According to DFT-HSE06, As interstitial migration in beta-Si3N4 in P63/m (path: the lowest for long-range travel along one line, charge -1) (remark: not checked against measurements) has a migration barrier of 0.39 eV, a migration volume (positive if pressure raises the barrier) of -1.6 Å³, a slope of the migration barrier with tensile biaxial strain in the (001) plane of 53 meV/%, a slope of the migration barrier with tensile strain under uniaxial stress along [100] (minimum over orientations) of -49 meV/% and a slope of the migration barrier with tensile strain under uniaxial stress along [100] (maximum over orientations) of 105 meV/%.
According to DFT-r2SCAN, an O atom (bonded to 3 In; 2.71 Å from the defect) at an O vacancy holding two H (charge 0; as two H on metals; the missing O was bonded to 2 In and 2 Ga; nearest metals Ga at 2.1 Å, In at 2.1 Å, Ga at 2.2 Å, In at 2.5 Å and Ga at 3.3 Å) in amorphous In-Ga oxide (In:Ga = 3:1) (remark: not checked against measurements; a learned potential made the glass; with the core hole its sign may differ) has an initial-state O 1s binding-energy shift (relative to its element's mean in the defect-free film) of -0.14 eV and an initial-state O 1s binding-energy shift (relative to the same atom without the defect) of -0.06 eV.